Computed values

## gas-phase dissociative electron attachment e⁻ + GaMe2(CH2SiMe3) → GaMe2⁻ + CH2SiMe3
PBE0-D3(BJ)//ωB97X-D3(BJ) results
remark: not checked against measurements
reaction threshold energy from thermochemistry at 0 K: 2.31 eV

## gas-phase dissociative ionization e⁻ + SnMe2Br2 → SnMeBr2⁺ + CH3 + 2 e⁻
PBE0-D3(BJ)//ωB97X-D3(BJ) results
remark: not checked against measurements
reaction threshold energy from thermochemistry at 0 K: 10.31 eV

## reaction InClI2(g) + e⁻ → InClI⁺(g) + I(g) + 2e⁻
B2GP-PLYP-D3(BJ)//ωB97X-D3(BJ) results
remark: not checked against measurements
reaction threshold energy from thermochemistry at 0 K: 10.29 eV

## gas-phase dissociative electron attachment e⁻ + n-C3F7OCF=CF2 → CF2OCFCF2⁻ + C2F5, parent molecule: perfluoro(propyl vinyl ether)
PBE0-D3(BJ)//ωB97X-D3(BJ) results
remark: not checked against measurements
reaction threshold energy from thermochemistry at 0 K: 1.66 eV

## gas-phase ion-pair dissociation e⁻ + GaClBr → GaBr⁺ + Cl⁻ + e⁻
r2SCAN-D4//ωB97X-D3(BJ) results
remark: not checked against measurements
reaction threshold energy from thermochemistry at 0 K: 8.27 eV

## fragmentation of an isolated Zr(NH2)2 molecule into Zr(NH2)⁻ and NH2 upon electron attachment
B2GP-PLYP-D3(BJ)//ωB97X-D3(BJ) results
remark: not checked against measurements; a ground state's spin is unsure; spin-contaminated
reaction threshold energy from thermochemistry at 0 K: 3.87 eV

## Cu–Br bond cleavage on electron attachment to gas-phase CuBr giving Br⁻ and neutral Cu
CCSD(T)//ωB97X-D3(BJ) results
remark: not checked against measurements
reaction threshold energy from thermochemistry at 0 K: 0.02 eV

## gas-phase EI fragmentation pathway SnCl4 + e⁻ → SnCl3 + Cl⁺ + 2e⁻
CCSD(T)//ωB97X-D3(BJ) results
remark: not checked against measurements
reaction threshold energy from thermochemistry at 0 K: 16.49 eV

## gas-phase ion-pair formation e⁻ + W(CO)4(SMe2) → W(CO)4⁻ + Me2S⁺ + e⁻
PBE0-D3(BJ)//ωB97X-D3(BJ) results
remark: not checked against measurements
reaction threshold energy from thermochemistry at 0 K: 8.18 eV

## dissociative electron capture by Si(GeH3)Cl3 in the gas phase giving SiCl3 + GeH3⁻
CCSD(T)//ωB97X-D3(BJ) results
remark: not checked against measurements
reaction threshold energy from thermochemistry at 0 K: 1.59 eV

## gas-phase EI fragmentation pathway ZrF2Cl2 + e⁻ → ZrF2Cl + Cl⁺ + 2e⁻
r2SCAN-D4//ωB97X-D3(BJ) results
remark: not checked against measurements
reaction threshold energy from thermochemistry at 0 K: 18.08 eV

## gas-phase dissociative electron attachment e⁻ + Hmmp → CH3OCH2C(CH3)OH⁻ + CH3, parent molecule: 1-methoxy-2-methyl-2-propanol
PBE0-D3(BJ)//ωB97X-D3(BJ) results
remark: not checked against measurements
reaction threshold energy from thermochemistry at 0 K: 3.53 eV

## gas-phase EI fragmentation pathway Si2HCl5 + e⁻ → Si(SiCl3)Cl2 + H⁺ + 2e⁻, parent molecule: pentachlorodisilane
B2GP-PLYP-D3(BJ)//ωB97X-D3(BJ) results
remark: not checked against measurements
reaction threshold energy from thermochemistry at 0 K: 17.22 eV

## gas-phase DEA reaction VCl3(NCO) + e⁻ → VCl2(NCO) + Cl⁻
ωB97M-V//ωB97X-D3(BJ) results
remark: not checked against measurements
reaction threshold energy from thermochemistry at 0 K: -0.70 eV

## the gas-phase dissociative electron attachment e⁻ + SeO2(OH)2 → SeO(OH)2 + O⁻
r2SCAN-D4//ωB97X-D3(BJ) results
remark: not checked against measurements
reaction threshold energy from thermochemistry at 0 K: 1.11 eV

## the gas-phase dissociative ionization e⁻ + Zr(MeCp)2(OMe) → Zr(MeCp)(OMe) + MeCp⁺ + 2 e⁻
B2GP-PLYP-D3(BJ)//ωB97X-D3(BJ) results
remark: not checked against measurements; a ground state's spin is unsure
reaction threshold energy from thermochemistry at 0 K: 12.47 eV